First-principles data

Task: estimate the MACE-MPA-0 (machine-learned potential) result for AlB2-type tungsten diboride.
Answer: elastic constant C44 90.22 GPa, Poisson's ratio (Hill average) 0.271, longitudinal speed of sound in a polycrystal 5.859 km/s, transverse speed of sound in a polycrystal 3.283 km/s and elastic Debye temperature 527.8 K

Task: estimate the B1WC result for PbSrH2O2ClBr (P3m1) (+1.6% axial strain along [11-20] at fixed cross-section).
Answer: theoretical band gap 4.07 eV

Task: estimate the DFT (PBEsol) result for V3Co4Si (Pmmm).
Answer: net moment 0.78 μB/atom

Q: What does r²SCAN-L give for aluminum monoxide (Imm2) (lattice fixed to that of GaO) (remark: doubtful)?
A: The mean electron mass is 0.84 m_e.

Task: estimate the hybrid DFT (HSE06) result for NbFeBiSrO6 (R3).
Answer: density 6.742 g/cm³, mean distance to the nearest neighbour 2.058 Å, lattice constant a 5.776 Å, lattice constant c 13.84 Å and mean distance from the Nb site to its 6 nearest neighbours 2.009 Å

Task: estimate the DFT (PBEsol) result for Ga4Au4TeSe7 (Pm).
Answer: volume 26.4 Å³/atom

Q: What does DFT (LDA) give for GaAlCo6Si4 (P6/mmm)?
A: The density of states within about 0.4 eV of the Fermi level is 0.845 states/eV per atom and the largest spin moment on one atom is 0.000 μB.

Task: estimate the r²SCAN+D3(BJ) result for AgAuS (P1) (P1 order with 62% unlike pairs).
Answer: volume 22.6 Å³/atom